First-principles data

formula & case & method & remark & result \\
\hline
non-crystalline In-Zn oxide of metal composition In:Zn = 1:3 & Zn atom (bonded to 4 O; 3.15 Å from the defect) at an O vacancy holding two H (charge 0; as two H on metals; the missing O was bonded to 2 In and 2 Zn; nearest metals Zn at 1.9 Å, Zn at 2.3 Å, In at 2.4 Å, In at 2.6 Å and Zn at 2.7 Å) & r2SCAN & such values missed their lab check; a learned potential made the glass; includes a lasting rearrangement of the glass & nuclear quadrupole coupling constant C_Q of ⁶⁷Zn 20.4 MHz; quadrupole asymmetry parameter η 0.30 \\
melt-quenched amorphous InGaZnO$_4$ (quench rate 270 K/ps) & Zn atom (bonded to 5 O at 1.89 to 2.20 Å), melt-quench model no. 7, without defects & r2SCAN & such values missed their lab check; a learned potential made the glass & nuclear quadrupole coupling constant C_Q of ⁶⁷Zn -6.5 MHz; quadrupole asymmetry parameter η 0.48 \\
non-crystalline Ga-Zn oxide of metal composition Ga:Zn = 5:1 & Zn atom (bonded to 4 O; 3.17 Å from the defect) at an O vacancy holding one H (charge +1; as H on metal; the missing O was bonded to 3 Ga; nearest metals Ga at 1.7 Å, Ga at 1.8 Å, Ga at 2.2 Å, Ga at 3.5 Å and Ga at 3.5 Å) & HSE06 on r²SCAN geometries & such values missed their lab check; a learned potential made the glass & nuclear quadrupole coupling constant C_Q of ⁶⁷Zn 44.2 MHz \\
non-crystalline Ga-Zn oxide of metal composition Ga:Zn = 2:1 & Zn atom (bonded to 5 O; 2.88 Å from the defect) at an O vacancy holding one H (charge -1; as H on metal; the missing O was bonded to 2 Ga and 1 Zn; nearest metals Ga at 1.3 Å, Ga at 2.0 Å, Zn at 2.1 Å, Ga at 3.1 Å and Ga at 3.3 Å) & LAK on r²SCAN geometries & such values missed their lab check; a learned potential made the glass; metals trap two of the electrons, and in HSE06 such forms are almost never as stable as charge +1 & nuclear quadrupole coupling constant C_Q of ⁶⁷Zn -15.6 MHz \\
amorphous indium gallium zinc oxide with an atomic ratio of In:Ga:Zn = 5:1:6 & Zn atom (bonded to 5 O at 1.99 to 2.25 Å), melt-quench model no. 4, without defects & HSE06 on r²SCAN geometries & such values missed their lab check; a learned potential made the glass & nuclear quadrupole coupling constant C_Q of ⁶⁷Zn -15.8 MHz \\
amorphous indium gallium zinc oxide with an atomic ratio of In:Ga:Zn = 2:3:1 & Zn atom (bonded to 4 O at 1.92 to 2.22 Å), melt-quench model no. 2, without defects & LAK on r²SCAN geometries & such values missed their lab check; a learned potential made the glass & nuclear quadrupole coupling constant C_Q of ⁶⁷Zn 33.2 MHz \\
non-crystalline In-Zn oxide of metal composition In:Zn = 1:5 & Zn atom (bonded to 4 O; 3.99 Å from the defect) at interstitial H (charge +1; as a hydroxyl; nearest metals Zn at 2.4 Å, Zn at 2.4 Å, Zn at 2.4 Å, Zn at 2.5 Å and Zn at 2.5 Å) & LAK on r²SCAN geometries & such values missed their lab check; a learned potential made the glass & nuclear quadrupole coupling constant C_Q of ⁶⁷Zn -16.5 MHz \\
amorphous Ga-Zn oxide (Ga:Zn = 1:2) & Zn atom (bonded to 4 O at 1.94 to 2.02 Å) (the 3rd highest in coupling of 3 such), defect-free, quenched sample 2 & r²SCAN with semicore states & such values missed their lab check; a learned potential made the glass & nuclear quadrupole coupling constant C_Q of ⁶⁷Zn -19.5 MHz \\
amorphous In-Ga-Zn oxide (In:Ga:Zn = 2:1:2) & Zn atom (bonded to 4 O; 3.60 Å from the defect) at an O vacancy (charge 0; the missing O was bonded to 2 In and 2 Zn; nearest metals Zn at 1.6 Å, Zn at 1.7 Å, In at 1.9 Å, In at 2.6 Å and Ga at 3.4 Å) & LAK on r²SCAN geometries & such values missed their lab check; a learned potential made the glass & nuclear quadrupole coupling constant C_Q of ⁶⁷Zn 10.0 MHz \\
amorphous indium gallium zinc oxide with an atomic ratio of In:Ga:Zn = 1:3:6 & Zn atom (bonded to 4 O; 3.54 Å from the defect) at an O vacancy (charge 0; the missing O was bonded to 2 Ga and 1 Zn; nearest metals Ga at 1.3 Å, Ga at 1.3 Å, Zn at 3.0 Å, Zn at 3.0 Å and Zn at 3.5 Å) & r2SCAN & such values missed their lab check; a learned potential made the glass; includes a lasting rearrangement of the glass & nuclear quadrupole coupling constant C_Q of ⁶⁷Zn 35.8 MHz; quadrupole asymmetry parameter η 0.43 \\
amorphous In-Ga-Zn oxide (In:Ga:Zn = 1:1:4) & Zn atom (bonded to 4 O; 3.31 Å from the defect) at an O vacancy holding one H (charge +1; as H on metal; the missing O was bonded to 1 In and 3 Zn; nearest metals Zn at 1.7 Å, Zn at 1.9 Å, In at 2.2 Å, Zn at 2.5 Å and Ga at 3.6 Å) & LAK on r²SCAN geometries & such values missed their lab check; a learned potential made the glass & nuclear quadrupole coupling constant C_Q of ⁶⁷Zn -18.7 MHz \\
amorphous indium gallium zinc oxide with an atomic ratio of In:Ga:Zn = 1:3:2 & Zn atom (bonded to 4 O at 1.93 to 2.00 Å), melt-quench model no. 7, without defects & LAK on r²SCAN geometries & such values missed their lab check; a learned potential made the glass & nuclear quadrupole coupling constant C_Q of ⁶⁷Zn 15.2 MHz \\